Computed values

We ran HSE06 on r2SCAN geometries on a Zn atom (bonded to 4 O at 1.92 to 2.14 Å) in underdense amorphous InGaZnO4 of density 4.75 g/cm³ (defect-free, quenched sample 5) (remark: such values missed their lab check; a learned potential made the glass) and found that its quadrupole coupling C_Q of ⁶⁷Zn is 23.7 MHz.
When a Zn atom (bonded to 4 O; 3.32 Å from the defect) at interstitial H (charge +1; as a hydroxyl; nearest metals Zn at 2.5 Å, In at 2.7 Å, Ga at 2.8 Å, Ga at 3.0 Å and In at 3.1 Å) in amorphous mixed oxide of indium, gallium and zinc in the atomic proportions 3:1:2 is calculated with LAK on r2SCAN geometries (remark: such values missed their lab check; a learned potential made the glass; the structure isn't a minimum in HSE06), the quadrupole coupling C_Q of ⁶⁷Zn is 34.3 MHz.